First-principles data

formula & system & functional & result \\
\hline
perfect crystal of fcc Cu & T = 0 K, pulled ⊥ (210), fixed transverse lattice, no shear, minimal cell (no slip possible), σ > 0 in tension & DFT (PBEsol) & normal stress under 0% tensile strain 0.1 GPa; normal stress under 3% tensile strain 6.1 GPa; normal stress under 6% tensile strain 10.9 GPa; normal stress under 9% tensile strain 14.7 GPa; normal stress under 12% tensile strain 17.7 GPa; normal stress under 15% tensile strain 19.8 GPa \\
interstitial H at the Σ5 (310)[001] symmetric tilt grain boundary in bcc Mo & 0.31 nm² of GB area per H atom, stretched perpendicular to the GB plane at 0 K, in-plane lattice parameters fixed, bicrystal of 52 sites, 5.2 Å minimum width, GBs 13 Å apart, strain measured from the undoped bicrystal length, tension taken as positive & RPBE & normal stress under 0% tensile strain -1.4 GPa; normal stress under 3% tensile strain 8.8 GPa; normal stress under 6% tensile strain 17.1 GPa; normal stress under 9% tensile strain 23.1 GPa; normal stress under 10.5% tensile strain 25.0 GPa; normal stress under 11.25% tensile strain 22.5 GPa \\
the Σ3 (111)[1-10] symmetric tilt grain boundary in bcc W & pulled along its normal at 0 K with the lateral lattice held, 30-site bicrystal 4.5 Å across at its narrowest with boundaries 14 Å apart, 520 eV cutoff, strain counted from the clean bicrystal's length, tension positive & r2SCAN meta-GGA & normal stress under 0% tensile strain -0.4 GPa; normal stress under 3% tensile strain 10.8 GPa; normal stress under 6% tensile strain 20.7 GPa; normal stress under 9% tensile strain 28.7 GPa; normal stress under 12% tensile strain 34.4 GPa; normal stress under 15% tensile strain 38.8 GPa \\